compound; system; theory; remark; reaction energy of the ligand's uptake [eV]
F-terminated m-HfO2(-111) (18.3 F nm⁻²); "reaction Hf* + NH3(g) → Hf(NH3)* at a top Hf atom (originally bonded to 6 F; already out on the surface, 6.3 Å from its lattice site), rebuilt surface structure, A_cell = 1.31 nm²"; RPBE//r2SCAN+rVV10; "not checked against measurements; the surface has many rebuilt forms, and lower ones may exist; the surface is metastable, as it has a lower form"; -0.04
β-phase ZrF4(100) with a single added ZrF4 unit; reaction Zr* + THF(g) → Zr(THF)* at the added Zr atom (originally bonded to 6 F), 1.54 nm² slab cell; rev-vdW-DF2//r2SCAN+rVV10; not checked against measurements; -1.35
(110)-oriented CuCl surface; reaction Cu* + Cl* + iPrOH(g) → Cu(OiPr)* + HCl(g) at a top Cu atom (originally bonded to 3 Cl), 1.60 nm² slab cell; RPBE//r2SCAN+rVV10; "not checked against measurements; the whole slab distorted, so it may not be the real surface"; 1.18
fluorinated (0001)-oriented alpha-phase Al2O3, fluorine areal density 10.2×10¹⁴ cm⁻²; reaction Al(acnac)* + F* + Hacnac(g) → Al(acnac)2* + HF(g) (acnac = 4-iminopent-2-en-2-olate) at a top Al atom (originally bonded to 3 F and 3 O), rebuilt surface structure, A_cell = 1.37 nm²; rev-vdW-DF2//r2SCAN+rVV10; "not checked against measurements; the surface has many rebuilt forms, and lower ones may exist"; -0.39